Computed values

| formula | space group | method | incompressibility [GPa] |
|---|---|---|---|
| BaCa2P2 | P-3m1 | r2SCAN+rVV10 | 44 |
| NaHF2 | R-3m | r2SCAN | 38 |
| Zn9Ti3V4N16 | P-4 | r2SCAN | 172 |
| N-melilite (Y2Si3O3N4) | - | r2SCAN | 171 |
| Y11VB18O3 | P3m1 | r2SCAN | 172 |
| Ti5Fe8Ge3 | Pm-3m | r2SCAN | 224 |
| SrCaSn4 | P-3m1 | r2SCAN | 40 |
| Cs2CI | I-42d | r2SCAN | 13 |
| MnCoSn | Cmcm | r2SCAN | 104 |
| KGa3Te8Cl12 | R32 | r2SCAN+rVV10 | 13 |
| Zn5Co2O8 | R3m | r2SCAN+U | 163 |
| SnGe7P16 | Pm | r2SCAN | 22 |
| TaIr2 | I41/amd | r2SCAN | 324 |
| Co9S8 | Fm-3m | r2SCAN | 116 |
| MgHgNi2O4 | P-3m1 | r2SCAN+U | 159 |
| CdGa6GeAs8 | P-42m | r2SCAN | 69 |